DFT results

PrRe₂B₂ [Fddd]
functional: PBEsol, at 300 K with vibrations
volume at 300 K with vibrations by PBEsol: 15.40 Å³ per atom